Computed values

GGA-PBEsol run on (11-20) BeZn2SSe2 surface (P3m1), 3.8 Å film finished: electron affinity = 3.06 eV
PBE+D3 run on Sb4SeS5 (Cm), freestanding sheet, 2 layers (remark: doubtful) finished: electron affinity = 5.06 eV
HSE06@PBE run on SnGeBi4Te8 (C2/m), freestanding sheet, 1 layer finished: electron affinity = 4.07 eV
LDA run on (100) Al5PAs4 surface (I-4), 8.9 Å film finished: electron affinity = 4.66 eV
GGA-PBE run on HfS2 (P6_3mc), freestanding sheet, 2 layers finished: electron affinity = 5.25 eV
HSE06 run on (11-20) AgInAsI surface (R3m), 8.6 Å film finished: electron affinity = 3.67 eV
LDA run on ZrPtS2Se2 (Pm), freestanding sheet, 2 layers (remark: doubtful) finished: electron affinity = 5.69 eV
GGA-PBEsol run on zinc-blende HgSe (F-43m), (110) surface, 6.5 Å film finished: electron affinity = 4.61 eV
GGA-PBEsol run on CuPt-ordered Ga2AsSb (R3m), (11-20) surface, 8.3 Å film finished: electron affinity = 4.00 eV
PBE+D3(BJ) run on (11-20) Ga2AlPAs2 surface (P3m1), 4.0 Å film finished: electron affinity = 3.68 eV
GGA-PBE run on TiBrCl (P4/nmm), (100) surface, 4.6 Å film finished: electron affinity = 3.24 eV
GGA-PBE run on WMoO6 (Pm), freestanding sheet, 2 layers (remark: doubtful) finished: electron affinity = 8.10 eV